DFT results

Crystal	Symmetry	Case	Method	Remark	Result	measured
MgSiO3	R3c	-	SevenNet-0+D3(BJ) (machine-learned potential)	-	formation energy -2.75 eV/atom	MgSiO3 (orthoenstatite, Pbca): formation enthalpy = -1546 kJ/mol (298 K)
GaScAl2O6	Pmma	Pmma order with 33% unlike pairs	DFT-LDA	doubtful: it includes the strain energy of another functional's geometry	energy relative to the Imm2 order -4.034 meV/atom	-
trigonal AlGaIn2N4	P3m1	-	HSE06@PBE	-	calculated smallest direct gap 1.354 eV	-
YSc3AlN5	Cm	+1% biaxial strain in the (010) plane, other dimensions held	DFT-LDA	-	calculated band gap 0.27 eV	-
trigonal AlN6Sc2Y3	P3m1	-	DFT (PBEsol)	-	formation energy -1.75 eV/atom	-
hexagonal MoS4V	P-6m2	+1% biaxial strain in the (0001) plane	DFT-LDA	-	magnetic moment 0.03 μB/atom	-
KNbO3	Pm-3m	-	HSE06@PBE	-	calculated band gap 3.38 eV	-
antiperovskite OSnSr3	Pm-3m	-	DFT (PBEsol)	-	formation energy -1.59 eV/atom	-
MnPS3	C2/m	-	DFT-LDA	-	electron effective mass 2.08 m_e	-
orthorhombic Li2NbO6Ta	Amm2	-0.75% biaxial strain in the (100) plane	DFT (PBEsol)	-	lattice constant a 5.650 Å; lattice constant b 6.513 Å; lattice constant c 7.482 Å; density 4.628 g/cm³; mean distance to the nearest neighbour 1.895 Å; shortest distance from Nb to its first shell of neighbours 1.773 Å	-
rhombohedral Mo6PbS8	R-3	-3% biaxial strain in the (0001) plane	SevenNet-0 (machine-learned potential)	-	energy relative to the unstrained cell 10.09 meV/atom; mean in-plane stress, positive in tension -2.853 GPa	-
hexagonal S4Sn2WZr	P-6m2	+0.75% biaxial strain in the (0001) plane	rSCAN	-	density of states within about 0.2 eV of the Fermi level 0.316 states/eV per atom	-
orthorhombic CaO6Ru2Sr	Amm2	-0.8% uniaxial strain along [001]	MACE-MPA-0 (machine-learned potential)	-	energy relative to the unstrained cell 0.359 meV/atom; uniaxial stress, positive in tension -1.183 GPa	-
rhombohedral ordered Mg0.8Hg0.2O	R-3m	-	MACE-MPA-0 (machine-learned potential)	-	elastic constant C11 261.9 GPa; elastic constant C12 86.74 GPa; elastic constant C13 74.48 GPa; elastic constant C33 278.3 GPa; elastic constant C44 -157.4 GPa	-
trigonal Al5AsGaN5	P3m1	-	rVV10	-	density of states within about 0.4 eV of the Fermi level 0.095 states/eV per atom	-
L10 CuNi	-	+3% uniaxial strain along [100], other dimensions held	MEAM (force field)	-	lowest optical phonon at the zone centre (negative if imaginary) 173.9 cm⁻¹	-
hexagonal NiO6Sc2Sn	P-6m2	-	DFT (PBEsol)	-	lattice constant a 3.479 Å; lattice constant c 11.10 Å; density 5.185 g/cm³; mean distance to the nearest neighbour 1.972 Å	-
hexagonal hafnium(IV) silicate	P-6m2	-	HSE06@PBE	-	calculated band gap 6.36 eV	HfSiO4 (amorphous): band gap = 6.0 eV
Ge3Si	R3m	-	DFT (PBE)	-	lattice constant a 4.022 Å; lattice constant c 19.70 Å; density 4.441 g/cm³; mean distance to the nearest neighbour 2.446 Å; shortest distance from Ge to its first shell of neighbours 2.430 Å; longest distance from Ge to its first shell of neighbours 2.496 Å	-
tetragonal B2MnMo	I4_1md	-	LAK	-	magnetic moment 0.67 μB/atom	-
monoclinic CaCl4Mg	C2/m	C2/m order with 50% unlike pairs	PBE+D3(BJ)	-	mean electronic relative permittivity 2.846	-
hexagonal NiPdSi	P-62m	+4.5% uniaxial strain along [0001], other dimensions held	DFT (PBEsol)	-	calculated band gap 0.00 eV	-
MoReSe4	-	nanosheet	DFT (PBE)	-	lattice constant a 3.243 Å; lattice constant b 5.786 Å; mean distance to the nearest neighbour 2.523 Å; height between the outermost atoms 3.576 Å; shortest distance from Mo to its first shell of neighbours 2.541 Å; longest distance from Mo to its first shell of neighbours 2.607 Å	-
hexagonal CaH2InN	P-6m2	at 2 GPa	vdW-DF-cx	-	volume 17.8 Å³/atom	-